Compound & Symmetry & Case & Theory & Remark & Surface energy [J/m²] \\
\hline
MnGa3O6 & P-1, No. 2 & (001) surface plane & DFT-r2SCAN & - & 0.59 \\
PtGaAl & F-43m, No. 216 & (111) surface plane & DFT-r2SCAN & - & 1.13 \\
Zr4TiAgIn2 & I4/mcm, No. 140 & (411) surface plane & DFT-r2SCAN & - & 1.59 \\
reidite (zirconium silicate) & - & (103) surface plane & DFT-r2SCAN & - & 1.43 \\
Ba4Al6O12Te & I-43m, No. 217 & (110) surface plane & DFT-r2SCAN & may be polar & 1.20 \\
monoclinic CuO & C2/c & (11-3) surface & r2SCAN+U+rVV10 & - & 1.55 \\
BiSbS3 & R3m, No. 160 & (11-20) surface plane & r2SCAN+rVV10 & - & 0.48 \\
BaPdGa6 & P4/mmm, No. 123 & (201) surface plane & r2SCAN+rVV10 & - & 1.06 \\